Calculated properties

According to HSE06, a pair made of an In vacancy and O-site N in bixbyite indium oxide (In site with O coordination number 6 and average bond distance 2.19 Å, supercell moment 1 μB for charge +3, 0 μB for charge +2) (remark: it has rearranged away from the named sites; one charge is never the lowest (negative U); the same atoms are lower as another defect; the host also self-traps holes; such barriers missed their lab check, and real ones can be far lower) has a classical thermal barrier for hole capture from the 1D configuration-coordinate model, starting charge state +2 of 0.14 eV.
At the r2SCAN+rVV10 level, EtOH adsorbed on bare β-Si3N4(10-10) (molecular adsorbate, areal density 0.76 nm⁻²) (remark: a bond of the surface opens) shows a length of the shortest adsorbate-to-surface O-Si bond of 1.80 angstrom, a largest adsorption-induced change in C-O bond length of 0.082 angstrom, a largest change in C-C bond length on adsorption of -0.011 angstrom and a largest adsorption-induced change in O-H bond length of 0.010 angstrom.
According to r2SCAN-D4/SMD//B3LYP-D4, the aqueous oxidation of the Si-As bond of SiH2(OH)-AsH2 (a cluster model of arsenic-doped silicon) by H2O2 with HF (3 further explicit waters, etchant at 1 mol/L, its parts already together, a second alternative to the lowest path found, multistep oxidation) (remark: this method missed its lab check) has a ΔG‡(25 °C, largest rise from reactants or any earlier minimum) of 60.2 kJ mol⁻¹.
At the r2SCAN+rVV10 level, a P atom (bonded to 3 H, and to Al of the surface) of intact adsorbed PH3 on AlN(0001), with three F for every four top Al atoms (coverage 1.00 per nm²) (remark: the slab has an unscreened polarization field; a bond of the surface opens) shows a d(P–H) of 1.40 angstrom, a length of the P-Al bond to the substrate of 2.45 angstrom and a height above the topmost non-hydrogen atom of the adsorbate-free surface of 0.7 angstrom.